Calculated properties

r2SCAN meta-GGA predicts that a (010)-oriented surface of AuInAs<sub>2</sub> (No. 12) (film thickness 7.4 Å) has a WF of 4.6 eV.
r2SCAN meta-GGA predicts that a (100)-oriented surface of MnZr<sub>2</sub>Hf<sub>3</sub> (No. 65) (film thickness 9.7 Å) has an electronic density of states near the Fermi level (within about 0.2 eV) of 1.198 states/eV per atom.
PET-OMat-S (machine-learned potential) gives a neutral Ca vacancy (14-fold site) in Ga<sub>3</sub>Ni<sub>2</sub>Ca<sub>3</sub> (No. 2) (supercell size: 32 atoms, reference: pure elements) an E<sub>form</sub> of 2.1 eV.
HISS gives a 2D sheet of antimony tritelluride (No. 164) (number of layers: 3) an EA of 4.2 eV.
HSE06 hybrid DFT gives ordered Rb<sub>3.5</sub>K<sub>0.5</sub>HClBr<sub>2</sub> (No. 8) an average distance from K to its 6 nearest neighbors of 3.297 Å and an average distance from Rb to its 6 nearest neighbors of 3.347 Å.
DFT (PBEsol) gives a La atom occupying an Y lattice site (15-fold site) in Zn<sub>2</sub>AgY<sub>5</sub> (No. 69) (site fraction 1/20) a substitution energy E<sub>sub</sub> of 0.2 eV.
rev-vdW-DF2 predicts that Pd<sub>2</sub>Pt<sub>12</sub>MoV (No. 139) has an electronic density of states near the Fermi level (within about 0.4 eV) of 1.070 states/eV per atom.
DFT (PBEsol) predicts that neutral interstitial N in U<sub>2</sub>N<sub>2</sub>S (No. 164) (30-atom supercell) has a max. displacement of host atoms of 0.204 Å.
HSE06 hybrid DFT gives a (110)-oriented surface of Al<sub>3</sub>Cu<sub>2</sub>Ru (No. 123) (film thickness 12.8 Å) a calculated band-gap energy of 0.0 eV.
DFT-LDA gives Ru substituting for Ge (6-fold site) in Ge3N4 (I41/amd) (1 in 12) a calculated E<sub>LUMO</sub> − E<sub>HOMO</sub> of 0.132 eV.
r2SCAN meta-GGA predicts that In2GaP2As (Cm) has a calculated direct band gap of 0.846 eV.
DFT (PBEsol) predicts that Ag<sub>4</sub>Au<sub>5</sub>Ge (No. 123) has a bulk elastic modulus of 138 GPa.
HSE06 hybrid DFT gives TlLi<sub>2</sub>AsSeS<sub>3</sub> (No. 8) a conduction-band effective mass of 0.81 m_e.
r2SCAN meta-GGA predicts that ordered AlP<sub>0.25</sub>As<sub>0.25</sub>Sb<sub>0.5</sub> (No. 25) has a cell length a of 4.150 Å, a lattice parameter b of 8.303 Å and a cell length c of 5.888 Å.
HSE06 hybrid DFT predicts that the (11-20) surface of Ir3Si2 (P-3m1) (6.0 Å film) has a calculated band-gap energy of 0.0 eV.
HSE06 hybrid DFT predicts that a (010)-oriented surface of Al<sub>2</sub>Au<sub>4</sub>Sr<sub>3</sub> (No. 12) (film thickness 6.9 Å) has an electronic density of states near the Fermi level (within about 0.2 eV) of 0.414 states/eV per atom.